Computed values

Crystal & Space group & Case & Theory & Remark & Result \\
\hline
iPr-dad adsorbed on Al-terminated NiAl(100) & - & iPr-dad: 1,4-diisopropyl-1,4-diazabutadiene & optB88-vdW//rev-vdW-DF2 & the same calculation in rev-vdW-DF2 missed its lab check & energy of adsorption (negative = exothermic) -4.34 eV; ΔE_form with CH4, NH3 and H2 gases as the energy reference 3.85 eV \\
Ga2O3 in the amorphous state & - & O atom (bonded to 3 Ga; 2.72 Å from the defect) at an O vacancy holding one H (charge -1; as H on metal; the missing O was bonded to 3 Ga; nearest metals Ga at 1.7 Å, Ga at 1.9 Å, Ga at 2.1 Å, Ga at 3.1 Å and Ga at 3.3 Å) & r2SCAN & such values missed their lab check; a learned potential made the glass; metals trap two of the electrons; includes a lasting rearrangement of the glass & C_Q (e²qQ/h) of ¹⁷O 5.62 MHz; EFG asymmetry parameter η 0.51 \\
cluster of 3 rhodium atoms on hydroxylated monoclinic HfO2(-111) with 2.3 terminal OH per nm² and 2.3 bridging OH per nm² & - & lowest flat-lying form & r2SCAN+rVV10 & - & shortest Rh-Rh distance in the cluster 2.31 Å; d_min(O_surf) 2.16 Å; Σq_Bader over the cluster atoms 0.11 e; cluster-projected net spin moment, Hirshfeld scheme 4.8 Bohr magnetons; metal–support adhesion energy of the whole cluster, with the free cluster held in its adsorbed shape (positive if bound) 4.31 eV \\
8-formula-unit BaTiO3 perovskite supercell with 4 Bi substituted for Ba and 4 Sc for Ti & - & one quasi-random cell, stress-free, space group Cc, pseudocubic axes a ≤ b ≤ c, single domain at 0 K and fixed strain & LDA & the same calculation in r2SCAN+rVV10 missed its lab check; the cell is polar, so this may be a frozen ferroelectric's response & lowest principal value of the static dielectric constant κ 20.9; middle eigenvalue of ε_static 48.9; maximum static dielectric eigenvalue ε_max 57.8 \\
gas-phase protolysis Co(EtCp)2 + N2H4 → Co(NH2NH)(EtCp) + EtCpH & - & EtCpH: 1-ethylcyclopentadiene & r2SCAN-D4//ωB97X-D3(BJ) & the same calculation in ωB97M-V missed its lab check on activation energies; the saddle lies below the separated products & enthalpy barrier at 298 K with respect to the free reactants on the doublet potential energy surface 92.2 kJ mol⁻¹ \\
clean (1-102)-oriented α-Al2O3 surface & - & S atom (in C2H5S; bonded to C, and to Al of the surface; accepting an H bond from O) of reacted EtSH (split into C2H5S (on Al) and H (on O)), coverage 0.82 per nm² & HSE06 ΔSCF on r2SCAN+rVV10 geometries & its lab check passed, but had no case like this; other products may be lower & EB(S 2p3/2) (adsorbate-free surface E_vac = 0, calibrated to one experimental line) 166.66 eV \\
the aqueous cleavage of the Si-C bond of SiF3-CH2CH2SiH3 (a cluster model of SiC or SiCO) by OH⁻ & - & 3 further explicit waters, etchant at 1 mol/L, associative path & r2SCAN-D4/SMD//B3LYP-D4 & this method missed its lab check; the change with temperature is unreliable & log10 of the per-bond transition state theory rate in s⁻¹ at 80 °C in 1 M etchant -5.9 \\
V_O with added N near the a-SiO2/a-InGaZnO4 interface & - & 2.2 Å into the amorphous InGaZnO4 from interface 1 & HISS & one site in one model; shallow levels aren't counted; the passivant doesn't stay bonded at the defect; includes a wider rearrangement of the stack; a more oxidized form may be more stable & q(EF = E_VBM), a-InGaZnO4 5 e \\
clean Si(001)-2×1 & - & band of the wag of GeH2 bonded to two Ge (one mode per cell) at the reacting site after the step Ge2H6(g) → Ge2H5* + H* (at the two atoms of one dimer (bare Si and bare Ge)), 2.4 nm² cell & rev-vdW-DF2 & the product may have lower forms & ω_harm 547 cm⁻¹ \\
reaction Ru(cymene)(tmm)* + O* → Ru(CH2C(CH)CH2)(cymene)* + OH* on Ru(0001) precovered with 7.5 O per nm² & - & 1.59 nm² cell, cymene: p-cymene, tmm: trimethylenemethane & harmonic transition-state theory on RPBE//rev-vdW-DF2 & may be too fast, as any rise to the separated fragments isn't counted & log10 k_fwd (s⁻¹ per site, unit coverages) at 200 °C 2.2; log10 k_fwd (s⁻¹ per site, unit coverages) at 300 °C 4.1; log10 k_fwd (s⁻¹ per site, unit coverages) at 400 °C 5.4 \\
non-crystalline In–Ga–Zn oxide with [In]:[Ga]:[Zn] = 1:4:1 & - & O atom (bonded to 3 Ga and 1 Zn; 3.04 Å from the defect) at an O vacancy (charge 0; the missing O was bonded to 2 Ga and 1 Zn; nearest metals Ga at 1.5 Å, Ga at 1.6 Å, Zn at 2.2 Å, Zn at 3.6 Å and Zn at 3.6 Å) & HSE06 on r2SCAN geometries & such values missed their lab check; a learned potential made the glass & C_Q (e²qQ/h) of ¹⁷O -2.23 MHz \\
orthorhombic Hf0.5Zr0.5O2 between TiN(111) electrodes & - & added Cl atom (bonded to 3 Ti at 2.46 to 2.60 Å and 2 Zr at 2.49 to 2.53 Å; 1.6 Å into the orthorhombic Hf0.5Zr0.5O2 from the electrode's outer plane that the polarization points towards) at Cl on O's site (1.6 Å into the orthorhombic Hf0.5Zr0.5O2 from the electrode's outer plane that the polarization points towards) in a stack & r2SCAN ΔSCF & atoms' shifts narrowly missed their lab check; one small model of the interface; includes a wider rearrangement of the stack; atoms move off their sites; the stack's own moments are left out; the oxide's binding energies are probably too high & Cl 2p3/2 core-electron binding energy (CEBE) from the Fermi level, with one-line calibration to experiment 201.17 eV \\
gaseous FeCpMe(CO)2 & - & name: dicarbonyl(cyclopentadienyl)(methyl)iron & ωB97M-V without VV10//ωB97X-D3(BJ) & not checked against measurements & mean static electronic polarizability volume α′ 17.7 Å³ \\
a 3-atom Re cluster on Rh(111) & - & lowest heaped or upright form & PBEsol & - & shortest Re-Re distance in the cluster 2.29 Å; d_min(Rh_surf) 2.38 Å; Σq_Bader over the cluster atoms 0.70 e; cluster-projected net spin moment, Hirshfeld scheme 0.2 Bohr magnetons; metal–support adhesion energy of the whole cluster, with the free cluster held in its adsorbed shape (positive if bound) 9.99 eV \\
amorphous InZnO_x (In/Zn = 1/1) & - & In atom (neighbours O at 2.09, 2.10, 2.15, 2.15 and 2.20 Å; nearest metal Zn at 2.99 Å; 2.35 Å from the defect) at an O vacancy (charge +2; the missing O was bonded to 4 In; nearest metals In at 2.2 Å, In at 2.3 Å, In at 2.4 Å, In at 2.8 Å and Zn at 3.2 Å) & LAK ΔSCF on r2SCAN geometries & not checked against measurements; a learned potential made the glass; without the cell's charged background, about 0.2 eV higher per unit of positive charge & ΔBE(In 3d) relative to the In mean in the defect-free film 0.29 eV \\
reactant-side complex along the gas-phase abstraction path from IrCl(CO)3 + SiCl3 to Ir(CO)3 + SiCl4 & - & doublet & PBE0-D3(BJ)//ωB97X-D3(BJ) & not checked against measurements; strong spin-orbit coupling is left out & ΔH_298 with respect to the isolated reactants -160.2 kJ mol⁻¹ \\
free-standing (101)-oriented anatase TiO2 film (I41/amd, 6 cation layers thick) & - & 2×1 cell, bare, doped with 1 Ba for Ti and 1 O vacancy per 39 Å² cell, dopants in the outermost cation layer & r2SCAN+rVV10 & this method missed its lab check & ΔE_seg(Ba) relative to the central layer, negative favors segregation -1.687 eV per Ba \\
ordered AlSb0.5As0.5 & P-4m2 & Co_Al, an ordered alloy, in the growth that favours it most, with chemical potentials relative to the elements of -0.6 eV for Co and -0.47 eV for Al & r2SCAN+rVV10 with HSE06 band edges & the defect may not keep this charge in a larger cell; not checked against measurements & formation energy (charge +1, Fermi level at VBM) 2.43 eV \\
wurtzite BeO with Mg on 25% of the cation sites & - & stress-free, one quasi-random Be36Mg12O48 cell, uniform polarization reversal through the layered hexagonal structure & PBEsol & - & c-axis spontaneous polarization, half the polarization change on switching 104.9 μC/cm2 \\
(OH + H)/AlN(10-10) (1 OH per top Al site, 1 H per top N site) & - & etch step *Al + *OH + HF(g) + H2O(g) → *Al-F + H2O(g) + H2O(g) (HF turning OH into H2O, with H2O as the proton's relay), 0.93 nm² cell & HSE06-D3(BJ)//r2SCAN+rVV10 & not checked against measurements; the surface is metastable, as it has a lower form & reaction barrier measured from the adsorbed initial state 0.48 eV; transition state energy ETS referenced to the free reactants -0.69 eV; reverse barrier from the adsorbed products 0.57 eV; overall energy barrier (largest increase from any state to a subsequent one, including desorption) 0.88 eV \\
rutile O2Ti & - & (Ga_Ti + V_O) complex, charge 0, spin 1/2, about C1 symmetry, nucleus: Ti with 6 O at 2.00 to 2.02 Å, with the most spin & DD-PBE0 on HSE06 geometries & not checked against measurements; the defect's images may have set the spin's place & nuclear quadrupole coupling constant CQ of ⁴⁷Ti 27.2 MHz \\
SiH4 adsorbed on the (100) face of CoSi terminated by both cobalt and silicon and already bearing 13.7 silicon adatoms per square nanometer & - & 1.17 nm² cell & rev-vdW-DF2 & - & d(Si–H) in the adsorbate 1.49 Å \\
GaInO4Zn & P2/m & Ir_Ga, Ga and Zn ordered in rows, charge 0, spin 1, about Cs symmetry, nucleus: Zn with 4 O at 1.96 to 2.00 Å, 3.44 Å from the atom with the most spin, mean of 2 alike & HSE06 & - & ⁶⁷Zn quadrupolar coupling constant CQ 5.37 MHz; EFG asymmetry parameter η 0.60; Voronoi atomic spin population ρ 0.008 electrons; s-orbital spin population in the atom's PAW sphere 0.002 electrons; site-projected net spin of p character (PAW sphere) 0.002 electrons; d contribution to the site's PAW-sphere spin magnetisation 0.004 electrons \\
the reaction CH3CH(CH3)NCHCH* → CH3CH(CH3)N* + C2H2* on Al-terminated Ni2Al3(10-11) & - & - & harmonic transition-state theory on optB88-vdW//rev-vdW-DF2 & the same calculation in rev-vdW-DF2 missed its lab check on barriers & lg(k_fwd/s⁻¹) at 200 °C 0.3; lg(k_fwd/s⁻¹) at 300 °C 2.5; lg(k_fwd/s⁻¹) at 400 °C 4.1; log10 of the site-normalized backward rate constant in s⁻¹ at unit coverages, 300 °C -3.6 \\
gas-phase dissociative electron attachment e⁻ + ScEt2(NH2) → ScEt(NH2) + C2H5⁻ & - & - & r2SCAN-D4//ωB97X-D3(BJ) & not checked against measurements & thermodynamic threshold energy at 0 K 3.16 eV \\
the reaction Al(CH3)* → Al* + CH3* on Al/Rh-terminated RhAl(110) precovered with 5.9 P per nm² & - & 1.01 nm² cell & RPBE//rev-vdW-DF2 & the surface itself rearranges; the barrier may be too low, as DFT didn't follow the whole path & transition-state energy relative to the adsorbed reactant 1.51 eV; reverse activation energy relative to the separately adsorbed products 1.37 eV; change in apparent activation energy relative to the clean surface, both measured from the gas phase -0.12 eV \\
single Al adatom at a type-A step edge (square microfacet) of Zr(0001) & - & - & PBEsol & - & closest Zr contact distance at the base of the step 2.81 Å; magnitude of the Hirshfeld spin moment at the step's foot 0.00 Bohr magnetons \\
hydrogenated a-SiC containing 42 atom % H (Si40C44H60 supercell) & - & reaction Si-H + CH3OH → Si-OCH3 + H2 of one molecule with one Si-H bond, at one 1.5 Å bond picked for a low transition state and for a low product, with the attacked Si bonded to 1 H and 3 C, and the leaving H to 1 Si & transition-state theory on r2SCAN+rVV10 & not checked against measurements; the glass is a bond-switching model; no tunnelling or back reaction & decadic logarithm of the kinetic prefactor in s⁻¹ with the zero-point vibrational term at 25 °C 14.8; base-10 logarithm of the unimolecular rate constant in s⁻¹ for reaction of the pre-reactive complex at 400 °C 1.7; log10 of the number of reactions per bond per second at 400 °C when equilibrated with the gas at 1 bar -5.7; decadic logarithm of the kinetic prefactor in s⁻¹ with the zero-point vibrational term at 400 °C 13.6; base-10 logarithm of the unimolecular rate constant in s⁻¹ for reaction of the pre-reactive complex at 900 °C 6.4; log10 of the number of reactions per bond per second at 900 °C when equilibrated with the gas at 1 bar -1.2 \\
amorphous Al2O3 on amorphous InGaZnO4 & - & O atom (bonded to 3 Al at 1.82 to 2.13 Å and 1 In at 2.13 Å; bonded to the added In; 4.0 Å into the amorphous Al2O3 from the interface) at In on Al's site (charge 0; 5.1 Å into the amorphous Al2O3 from the interface) in a stack & PBEsol ΔSCF on HSE06 geometries & atoms' shifts narrowly missed their lab check; one small model of the interface & ΔEB(O 1s) referenced to the average line position inside the a-Al2O3 layer without the defect 0.55 eV; initial-state (IS) core-level shift ΔEIS of O 1s, with the mean binding energy inside the defect-free amorphous Al2O3 taken as zero 1.05 eV; total minus initial-state O 1s BE shift, both measured from the mean line inside the amorphous Al2O3 with the defect absent -0.50 eV \\
pristine Cu(100) & - & ordered monolayer of the alcohol C10H5F17O (R-OH → RO* + ½ H2, R = 1H,1H,2H,2H-perfluorodecyl) & BEEF-vdW on rev-vdW-DF2 geometries & not checked against measurements; a small difference, which magnifies errors & ΔE per added molecule (2.25 → 2.63 molecules/nm², ΔE < 0 favorable) -0.9 eV; ΔE per added molecule (2.63 → 3.16 molecules/nm², ΔE < 0 favorable) -1.1 eV \\
amorphous Ga-Zn oxide (Ga:Zn = 1:2) & - & Zn atom (bonded to 4 O; 3.36 Å from the defect) at an O vacancy holding one H (charge +1; as H on metal; the missing O was bonded to 1 Ga and 2 Zn; nearest metals Ga at 1.8 Å, Zn at 1.9 Å, Zn at 2.6 Å, Zn at 3.4 Å and Ga at 3.4 Å) & r2SCAN & such values missed their lab check; a learned potential made the glass & ⁶⁷Zn quadrupole coupling constant (C_Q) 25.7 MHz; EFG asymmetry parameter η 0.36 \\
low-cristobalite SiO2 (101) facet terminated by single silanols at 4.9/nm² & - & O atom (in GeH3O3; bonded to 2 O) of the adsorbed product of the step O-GeH3* + O3 → O-GeH2(OOOH)* (earlier: Ge2H6 binds at O-H and loses GeH3 as GeH4; GeH3 = germyl), coverage 0.61 per nm² & r2SCAN ΔSCF on r2SCAN+rVV10 geometries & not checked against measurements; the product may have lower forms & initial-state part of the O 1s shift (relative to O bonded to 2 O in gaseous O3) -4.51 eV \\